{"formula": "SiO2(101) (α-cristobalite, 4.9 single silanols/nm²)", "case": "band of the O-H stretch of OH bonded to Hf (the lower in wavenumber of 2 such; one mode per cell) at the reacting site after the step O-HfCl2(OH)* + H2O → O-HfCl(OH)2* + HCl (earlier: HfCl4 binds at O-H and loses Cl as HCl, then H2O replaces the grafted group's Cl with OH, releasing HCl), cell covering 1.6 square nanometres", "xc": "rev-vdW-DF2", "remark": "not checked against measurements; the product may have lower forms", "infrared intensity (per cell, field normal to the surface) [km/mol]": 20}